Simulation summary

UAs2O6 (#164) by MACE-MPA-0 (machine-learned potential) => heat of formation -1.88 eV per atom
ScGaAl2O6 (#164), uniaxial ε_[0001] = +3%, ε⊥ = 0 by DFT (r2SCAN) => strain energy 9.150 meV atom⁻¹, uniaxial stress (+ tensile, − compressive) 10.06 GPa
TaV2Ge2 (#127) by LAK => density of states N(E) averaged over approximately EF ± 0.2 eV 0.729 states/eV per atom
Sn3Sb (#122) by SevenNet-0 (machine-learned potential) => volume 29.0 Å3/atom